Sc6RuP2 (P-62m) by r2SCAN => Sc 3d projected DOS at the Fermi level (states/eV per Sc atom) 0.84, Ru 4d projected DOS at the Fermi level (states/eV per Ru atom) 0.55, P 3p projected DOS at the Fermi level (states/eV per P atom) 0.073
Sc2Sn5 (Pmmn) by r2SCAN => Sc 3d projected DOS at the Fermi level (states/eV per Sc atom) 0.61, Sn 5s projected DOS at the Fermi level (states/eV per Sn atom) 0.039, Sn 5p projected DOS at the Fermi level (states/eV per Sn atom) 0.25
CaYAl$_{4}$ (No. 216) by r2SCAN => Ca 3d projected DOS at the Fermi level (states/eV per Ca atom) 0.45, Y 4d projected DOS at the Fermi level (states/eV per Y atom) 0.94, Al 3p projected DOS at the Fermi level (states/eV per Al atom) 0.33
La$_{2}$Rh$_{4}$PdSn$_{3}$ (No. 115) by r2SCAN => La 5d projected DOS at the Fermi level (states/eV per La atom) 0.42, La 4f projected DOS at the Fermi level (states/eV per La atom) 0.068, Rh 4d projected DOS at the Fermi level (states/eV per Rh atom) 0.52, Pd 4d projected DOS at the Fermi level (states/eV per Pd atom) 0.18, Sn 5s projected DOS at the Fermi level (states/eV per Sn atom) 0.085, Sn 5p projected DOS at the Fermi level (states/eV per Sn atom) 0.40
Sr$_{12}$RhAu$_{6}$ (No. 148) by r2SCAN => Sr 4d projected DOS at the Fermi level (states/eV per Sr atom) 0.44, Rh 4d projected DOS at the Fermi level (states/eV per Rh atom) 0.092, Au 5d projected DOS at the Fermi level (states/eV per Au atom) 0.019
Ag$_{2}$Au$_{6}$Ge (No. 65) by r2SCAN => Ag 4d projected DOS at the Fermi level (states/eV per Ag atom) 0.048, Au 5d projected DOS at the Fermi level (states/eV per Au atom) 0.093, Ge 4s projected DOS at the Fermi level (states/eV per Ge atom) 0.066, Ge 4p projected DOS at the Fermi level (states/eV per Ge atom) 0.56
La$_{2}$Mo$_{2}$C$_{3}$ (No. 14) by r2SCAN => La 5d projected DOS at the Fermi level (states/eV per La atom) 0.40, La 4f projected DOS at the Fermi level (states/eV per La atom) 0.089, Mo 4d projected DOS at the Fermi level (states/eV per Mo atom) 0.67, C 2p projected DOS at the Fermi level (states/eV per C atom) 0.12
TaMnZn (No. 166) by r2SCAN => Ta 5d projected DOS at the Fermi level (states/eV per Ta atom) 0.76, Mn 3d projected DOS at the Fermi level (states/eV per Mn atom) 0.65, Zn 3d projected DOS at the Fermi level (states/eV per Zn atom) 0.016